Computed values

Compound	Symmetry	System	Functional	Remark	C 1s binding energy shift relative to defect-free bulk in the initial-state approximation (single atom 1.1 Å from the defect centre) [eV]	Initial-state C 1s core-level binding-energy shift relative to the perfect crystal, averaged over 2 atoms 2.3 Å from the defect center [eV]	Initial-state C 1s core-level binding-energy shift relative to the perfect crystal, averaged over 2 atoms 2.5 Å from the defect center [eV]	Initial-state Si 2p core-level binding-energy shift relative to the perfect crystal, averaged over 4 atoms 2.6 Å from the defect center [eV]	C 1s binding energy shift relative to defect-free bulk in the initial-state approximation (single atom 3.1 Å from the defect centre) [eV]	C 1s binding energy shift relative to defect-free bulk in the initial-state approximation (single atom 3.3 Å from the defect centre) [eV]
4H-SiC	P63mc	B on Si's site next to Ge on Si's site, 4H polytype, charge -1, on the Si site with 4 C at 1.89 to 1.90 Å	r²SCAN	such values missed their lab check	-0.40	-0.56	-0.29	-0.51	-0.58	-0.21